At the r²SCAN+U shifted to the HSE06 gap level, Ca2 Na3 O6 U1 (space group C2/m, #12) shows an index of refraction at 589 nm for light polarized perpendicular to the ab-plane of 1.79, a refractive index at 589 nm for light polarized along b of 1.86 and a refractive index at 589 nm for light polarized along a of 1.87. At the r²SCAN shifted to the HSE06 gap level, Cu1 F4 Zn1 (space group C2/c, #15) shows a refractive index at 589 nm for light polarized along b of 1.50, an index of refraction at 589 nm for light polarized perpendicular to the ab-plane of 1.54 and a refractive index at 589 nm for light polarized along a of 1.56.